Compound, Symmetry, Case, Functional, Result, measured
TlLaTeO6, P312, -, r2SCAN meta-GGA, electron density-of-states effective mass 0.50 m_0; m*_e along the lightest axis 0.48 m_0; m*_e along the heaviest axis 0.61 m_0; splitting between the lowest and next conduction bands at the conduction band minimum 2.15 eV; DOS effective mass m_d* for holes 13.19 m_0; minimum eigenvalue of the hole effective-mass tensor 5.32 m_0, -
Cs2 Pt1 Sb2, Cmcm, temperature: 200, "Boltzmann equation in PET-MAD, on a structure that the potential relaxed and DFT didn't", "direction-averaged lattice thermal conductivity at 200 K from the phonon BTE with a machine-learning interatomic potential 0.39 W/mK; lattice thermal conductivity along the most conductive direction at 200 K from the Boltzmann transport equation with a machine-learned potential 0.46 W/mK; lattice thermal conductivity along the least conductive direction at 200 K (BTE, machine-learned potential) 0.27 W/mK; lattice thermal conductivity anisotropy ratio κ_max/κ_min at 200 K (BTE, machine-learned potential) 1.72; mean phonon thermal conductivity κ_ph at 200 K for isotopically pure material (Boltzmann transport, machine-learned force field) 0.39 W/mK; MLIP-BTE average phonon linewidth normalized by frequency at 200 K 5.2 %", -
Cl3 Pb1 Rb1, R3c, -, r2SCAN meta-GGA, ion-clamped dielectric constant 3.35, -
Li1 Pt1 Sb1, F-43m, "wavelength: 633, thickness: 10", DFT (PBEsol), spectrally averaged (400–700 nm) volume-normalised absorption of a small nanosphere in water 43.8 μm² per μm³; spectrally averaged (700–1350 nm) volume-normalised absorption of a small nanosphere in water 2.4 μm² per μm³; ⟨ε_2^inter⟩ (λ = 800–2500 nm) 18.2, -
O3 Pb1 Te1, P41, -, HSE06 with spin-orbit coupling, HSE06+SOC band gap 3.39 eV; HSE06 spin splitting at the valence band maximum 38 meV; Rashba parameter at the valence band maximum (HSE06) 0.50 eV Å; proportion of spin along one axis at the top of the valence band (HSE06 functional) 100 %; overall proportion of VBM spin polarization along one axis from HSE06 100 %; CBM spin splitting (HSE06) 130 meV, -
RbHf2N3, I4/mmm, -, HSE06 hybrid DFT, calculated direct band gap 2.42 eV; theoretical density 8.60 g/cm3, -
N1 O1 Y1 Zn1, P3m1, temperature: 300, Boltzmann equation in r2SCAN, "r2SCAN direction-averaged lattice thermal conductivity κ_L at 300 K 8.7 W/mK; lattice contribution to the thermal conductivity along the least conducting axis at 300 K, calculated by solving the BTE with the r²SCAN functional 8.35 W/mK; lattice thermal conductivity anisotropy ratio κ_max/κ_min at 300 K (BTE, r2SCAN) 1.06; average frequency-normalised phonon linewidth at 300 K (Boltzmann transport, r2SCAN) 2.4 %; relative coherence contribution to the lattice thermal conductivity at 300 K (BTE, r2SCAN) 2 %", -
nitratine (NaNO3), R-3c, -, r2SCAN meta-GGA, static relative permittivity 5.3, static permittivity = 5.2 (293 K)
In1 O8 Ta2 Tb1, P2, -, r2SCAN meta-GGA, theoretical density 8.49 g/cm3, -
Al1 P1 Pd5, P4/mmm, -, DFT (PBEsol), electrical resistivity due to phonon scattering at 300 K along the least resistive direction 9.74 μΩ cm; resistivity anisotropy ρ_max/ρ_min 1.70; ρ_ph(77 K) from Ziman's resistivity formula 2.37 μΩ cm; temperature coefficient of the phonon-limited resistivity at 300 K 0.36 % per K; τ_Drude(300 K) 34.4 fs; Drude plasma frequency ω_p from PBEsol 3.25 eV, -
Ba1 Cd2 Ge1 Si1, I4mm, -, r2SCAN meta-GGA, formation energy from the elements -0.36 eV per atom, -
F6 H2 Ir1 Na1, C2/m, -, r2SCAN meta-GGA, highest zone-centre vibrational wavenumber excluding the longitudinal-optical (LO) shift 1382 cm⁻¹; strongest IR peak wavenumber 1259 cm⁻¹; IR intensity ratio I_max/ΣI 69 %; maximum IR mode intensity 9858 km/mol per formula unit; total IR intensity per unit volume 114.10 km/mol per Å³, -
Ba1 H8 Mg2 Rh1, Pmmm, -, r2SCAN+rVV10, magnetization M 0.00 Bohr magnetons per atom, -
As1 Sb1, P63mc, -, "HSE06+D3, of the electrons alone, at long wavelengths", birefringence δ 1.051; refraction index 3.051, -
Al1 Pd1, P213, -, r2SCAN meta-GGA, theoretical density 7.70 g/cm3; cohesive energy E_c 4.77 eV per atom; Fermi-level density of states 0.255 per eV per atom, "Al1 Pd1 (rhombohedral, R-3): density = 7.75 g/cm³ (298 K, X-ray density, X-ray diffraction)"
layered perovskite RbLaTa2O7, -, -, r2SCAN meta-GGA, static relative permittivity 39.2, -